Calculations on C3NbNiSc (P4/nmm) with r2SCAN yield a crystal density of 6.18 g/cm^3, an atomization energy per atom of 6.78 eV atom⁻¹ and a density of states at the Fermi energy of 0.33 per eV per atom.
With r²SCAN+rVV10, we obtain for lead manganite (P1) a crystal density of 7.11 g/cm^3, a signed distance to the hull of all other phases (positive above) of 139 meV per atom, an atomization energy per atom of 4.69 eV atom⁻¹ and a density of states at the Fermi energy of 0.20 per eV per atom.
Calculations on AlAs2LiSr (Pmc21) with r2SCAN yield a crystal density of 4.07 g/cm^3, a signed distance to the hull of all other phases (positive above) of 56 meV per atom and an atomization energy per atom of 3.54 eV atom⁻¹.
Calculations on Mn3P4 (C2/m) with r2SCAN yield a crystal density of 5.03 g/cm^3, a signed distance to the hull of all other phases (positive above) of 68 meV per atom, an atomization energy per atom of 3.76 eV atom⁻¹ and a density of states at the Fermi energy of 0.31 per eV per atom.
With r²SCAN+rVV10, we obtain for nickel phosphorus triselenide (C2/m) a crystal density of 5.05 g/cm^3, a signed distance to the hull of all other phases (positive above) of -41 meV per atom and an atomization energy per atom of 3.59 eV atom⁻¹.
Calculations on Fe5CoGa2 (P4/mmm) with r2SCAN yield a crystal density of 8.23 g/cm^3, a signed distance to the hull of all other phases (positive above) of 31 meV per atom, an atomization energy per atom of 4.34 eV atom⁻¹ and a density of states at the Fermi energy of 0.45 per eV per atom.
With r2SCAN, we obtain for ordered Sr0.5Ca0.5Se0.5S0.5 (P4mm) a crystal density of 3.67 g/cm^3 and a signed distance to the hull of all other phases (positive above) of 52 meV per atom.
Calculations on P5S3U4 (I4mm) with r2SCAN yield a crystal density of 8.27 g/cm^3, a signed distance to the hull of all other phases (positive above) of -4 meV per atom, an atomization energy per atom of 5.34 eV atom⁻¹ and a density of states at the Fermi energy of 0.66 per eV per atom.
Calculations on Ca5GaSn3 (P63/mcm) with r2SCAN yield a crystal density of 4.01 g/cm^3, a signed distance to the hull of all other phases (positive above) of 86 meV per atom, an atomization energy per atom of 3.21 eV atom⁻¹ and a density of states at the Fermi energy of 0.62 per eV per atom.
Calculations on KO4Pb2 (P2/m) with r2SCAN yield a crystal density of 6.51 g/cm^3, an atomization energy per atom of 3.68 eV atom⁻¹ and a density of states at the Fermi energy of 0.29 per eV per atom.
Calculations on chalcopyrite copper aluminum disulfide with r²SCAN+rVV10 yield a crystal density of 3.53 g/cm^3, a signed distance to the hull of all other phases (positive above) of -53 meV per atom and an atomization energy per atom of 4.48 eV atom⁻¹. Experimentally, it has a density of 3.47 g/cm³ (chalcopyrite).
With r²SCAN+D4, we obtain for (PH4)(H2PO2) (Cmme) a crystal density of 1.81 g/cm^3 and a signed distance to the hull of all other phases (positive above) of 75 meV per atom.
Calculations on Br4Tl2Zn (P21/m) with r²SCAN+rVV10 yield a crystal density of 5.95 g/cm^3, a signed distance to the hull of all other phases (positive above) of -3 meV per atom and an atomization energy per atom of 2.76 eV atom⁻¹.
With r2SCAN, we obtain for FeLaNi8Si4 (I4/mcm) a crystal density of 7.41 g/cm^3, an atomization energy per atom of 5.14 eV atom⁻¹ and a density of states at the Fermi energy of 0.578 per eV per atom.
With r²SCAN+rVV10, we obtain for ClPSr2 (R-3m) a crystal density of 3.40 g/cm^3, a signed distance to the hull of all other phases (positive above) of -33 meV per atom and an atomization energy per atom of 4.16 eV atom⁻¹.
With PBE, we obtain for Cs3InTl2 (I4/mmm) a crystal density of 4.21 g/cm^3, a signed distance to the hull of all other phases (positive above) of 58 meV per atom, an atomization energy per atom of 1.49 eV atom⁻¹ and a density of states at the Fermi energy of 0.05 per eV per atom.